Q: What does r²SCAN give for monoclinic ordered Hf0.5Zr1.5ZnN in Cm?
A: The calculated band gap is 0.0 eV.

Q: What does HSE give for MnAgZnIn in P4mm (-2.25% uniaxial strain along [110]) (remark: doubtful: it relaxed to a cell whose proportions differ from the given one's by over 8%)?
A: The net moment is 1.0 μB per atom.

Task: estimate the r²SCAN result for Sr2N2Cl in C2/c (on the lattice of Ba2N2Cl).
Answer: lowest optical phonon at the zone centre (negative if imaginary) 10.51 cm⁻¹

Task: estimate the SevenNet-0 (machine-learned potential) result for NaYSeTe in I212121.
Answer: lowest optical phonon at the zone centre (negative if imaginary) 50.21 cm⁻¹

Task: estimate the r²SCAN result for AgMg2Ga in R3m (remark: without LO-TO splitting).
Answer: top optical phonon 258 cm⁻¹

Q: What does HSE give for YNiZn4 in R3m (on the lattice of YPdZn4) (remark: without LO-TO splitting)?
A: The top optical phonon is 239 cm⁻¹.

Q: What does HSE give for Cd2SnHgS2Te2 in Cm?
A: The volume is 31 Å³ per atom.

Q: What does r²SCAN give for cubic AgNi3N in Pm-3m (-1.5% biaxial strain in the (001) plane) (remark: without LO-TO splitting)?
A: The top optical phonon is 574 cm⁻¹.

Task: estimate the MACE-MPA-0 (machine-learned potential) result for rhombohedral InBiS3 in R-3.
Answer: energy of formation -0.4 eV per atom

Q: What does r²SCAN give for tetragonal Ag4TiSc in P4/mmm?
A: The lattice constant a is 3.464 Å, the lattice constant c is 8.864 Å, the density is 8.184 g/cm³, the mean distance to the nearest neighbour is 2.854 Å and the mean distance from Ti to its 10 nearest neighbours is 2.856 Å.

Task: estimate the r²SCAN result for cubic NaCs2AsCl6 in Fm-3m.
Answer: highest zone-centre vibration of the computed cell 275.0 cm⁻¹

Q: What does LDA give for tetragonal AlB2N3 in I-4m2 (+0.5% biaxial strain in the (001) plane)?
A: The calculated band gap is 3.2 eV.

Q: What does evGW0@PBEsol give for rhombohedral ScGaO3 in R3c?
A: The calculated band gap is 5.9 eV.

Task: estimate the GGA-PBEsol result for tetragonal ZnLiCsO2 in I-4m2.
Answer: mean electronic relative permittivity 3.967, long-wavelength refractive index (mean over directions) 1.992 and birefringence (extraordinary less ordinary index) -0.042

Q: What does GGA-PBEsol give for BaSrAlNbO6 in F-43m?
A: The shear modulus (Hill average) is 109.2 GPa, the Young's modulus (Hill average) is 271.8 GPa, the highest zone-centre vibration of the computed cell is 796.2 cm⁻¹, the Poisson's ratio (Hill average) is 0.244, the longitudinal speed of sound in a polycrystal is 7.309 km/s and the transverse speed of sound in a polycrystal is 4.252 km/s.

Q: What does GGA-PBEsol give for trigonal Ni3Ca2 in P-3m1?
A: The bulk modulus is 43 GPa.

Task: estimate the TASK result for tetragonal In2CdGeN4 in I-42m.
Answer: calculated smallest direct gap 0.899 eV

Task: estimate the HSE03 result for WTiS3Te in P3m1.
Answer: net moment 0.0 μB per atom

Q: What does PET-OMat-S (machine-learned potential) give for MoAs in P63/mmc (remark: without LO-TO splitting)?
A: The top optical phonon is 293 cm⁻¹.

Task: estimate the GGA-PBEsol result for tetragonal WNb2 in I4/mmm (remark: without LO-TO splitting).
Answer: top optical phonon 238 cm⁻¹

Q: What does GW (G0W0@r2SCAN) give for tetragonal BeTe in P42/mnm?
A: The median energy of the optical transitions is 6.369 eV.

Q: What does optPBE-vdW give for monoclinic ordered Ga0.4Al0.6As in Cm?
A: The volume is 24 Å³ per atom.

Task: estimate the HSE result for hexagonal Nb2Ca4S9 in P63/m.
Answer: calculated smallest direct gap 2.478 eV

Q: What does HSE give for rhombohedral DyKTe2 in R-3m?
A: The largest spin moment on one atom is 4.801 μB.